First-principles data

Q: What does r2SCAN + SOC give for electrons in La6Al2SiS14 in P3?
A: The Seebeck coefficient at 600 K (doping 1e+18 per cm³) is -618 μV/K, the Seebeck coefficient at 600 K (doping 1e+19 per cm³) is -420 μV/K, the Seebeck coefficient at 600 K (doping 1e+20 per cm³) is -225 μV/K and the Seebeck coefficient at 600 K (doping 1e+21 per cm³) is -44 μV/K.

Task: estimate the HSE06 + SOC result for holes in the valence band of Sr2H3I in P-3m1.
Answer: Seebeck coefficient at 600 K (doping 1e+18 per cm³) 530 μV/K, Seebeck coefficient at 600 K (doping 1e+19 per cm³) 333 μV/K and Seebeck coefficient at 600 K (doping 1e+20 per cm³) 148 μV/K